Calculated properties

We ran r2SCAN on Sn$_{3}$In$_{2}$Ba$_{3}$ in Cmcm, #63 and found that its unit cell dimension a is 5.015 Å, its b-axis length is 13.22 Å and its lattice parameter c is 16.92 Å. When the Ga$_{3}$Pd (100) surface in Cmcm, #63 (6.8 Å slab) is calculated with HSE06, the WF is 4.09 eV. When Ag$_{2}$Sr$_{2}$TeSBr$_{2}$ in Imma, #74 is calculated with BEEF-vdW (remark: doubtful: it includes the strain energy of another functional's geometry), the ΔE$_{f}$ is -1.28 eV/atom. When a freestanding sheet of In$_{2}$Sb$_{4}$Se$_{4}$Te$_{5}$ in Cm, #8 (thickness of 2 layers) is calculated with r²SCAN+D3(BJ), the energy of cleavage is 0.32 J/m2. When the Cu$_{3}$RuY$_{4}$ (110) surface in P4/mmm, #123 (12.0 Å slab) is calculated with r2SCAN, the mean NN distance is 2.867 Å, the z$_{max}$ − z$_{min}$ of the slab's atomic positions is 9.861 Å and the minimum distance between any two atoms is 2.753 Å. We ran PET-OMat-S (machine-learned potential) on MgCdZn4P4 in C2/m and found that its modulus of rigidity (Hill average) is 25.49 GPa, its polycrystalline Young's modulus (Hill) is 67.91 GPa, its max. Γ phonon freq. (computed cell) is 299.3 cm-1, its ΔE$_{mix}$ vs. P$\bar{3}$m1 MgZn$_{2}$P$_{2}$ and P$\bar{3}$m1 CdZn$_{2}$P$_{2}$ is 5.095 meV per atom, its Poisson's ratio (Voigt–Reuss–Hill average) is 0.332 and its longitudinal acoustic velocity (polycrystalline average) is 4.618 km/s. We ran HSE06 on a neutral vacancy on the vanadium sublattice in VHf$_{4}$C$_{5}$ in I4/mmm, #139 (vs. pure elements, 50 atoms/cell) (remark: doubtful: it includes the strain energy of another functional's geometry) and found that its energy of formation is 4.60 eV. When the (100) surface of Cs2SbOF5 in I4mm (9.5 Å film) is calculated with HISS (remark: doubtful: it includes the strain energy of another functional's geometry), the E$_{surf}$ is 0.11 J/m2. We ran HSE06 on Cu substituting for Co in TaRhCo4 in F-43m (1 in 16) (remark: doubtful: the cells may be in different spin or electronic states, so their differences needn't come from the stated change) and found that its D(E) averaged from about 0.4 eV below to about 0.4 eV above E$_{F}$ is 0.320 states/eV per atom, its spin polarization near E$_{F}$ is -21.86 %, its M$_{tot}$ per cell is 29.53 Bohr magnetons and its largest local magnetic moment (spin contribution) is 2.156 Bohr magnetons. When AuPdCa$_{2}$ in Cmmm, #65 is calculated with r2SCAN, the D(E) averaged from about 0.4 eV below to about 0.4 eV above E$_{F}$ is 0.436 states/eV per atom, the modulus of rigidity (Hill average) is 24.98 GPa, the polycrystalline Young's modulus (Hill) is 65.42 GPa, the Poisson's ratio (Voigt–Reuss–Hill average) is 0.309, the longitudinal acoustic velocity (polycrystalline average) is 3.578 km/s and the polycrystalline shear wave velocity is 1.880 km/s. We ran r2SCAN on ZrMoN2 in Pnma and found that its ΔE$_{f}$ is -1.29 eV/atom. When a selenium atom occupying an oxygen lattice site (4-fold site) in TaLuO$_{4}$ in P2/c, #13 (1 in every 16 substituted) is calculated with MACE-MPA-0 (machine-learned potential), the energy of substitution is 5.69 eV. We ran r2SCAN on the Al$_{3}$InN$_{4}$ (11$\bar{2}$0) surface in R3m, #160 (8.0 Å slab) and found that its VBM depth below vacuum is 5.31 eV. We ran HSE06 on a slab model of the (100) surface of FeCuSb (around 8 angstroms thick, outermost copper swapped out for manganese) (remark: doubtful) and found that its WF is 4.07 eV. When As substituting for Se (site 2 of 3) in Cd8SSe3Te4 in P3m1 (1 in 9) is calculated with PBEsol, the energy of substitution is 1.76 eV. When a neutral vacancy on the barium sublattice in PdBa$_{2}$Se in R$\bar{3}$m, #166 (28-atom supercell) is calculated with HSE06 (remark: doubtful), the M$_{tot}$ per cell is 1.999 Bohr magnetons.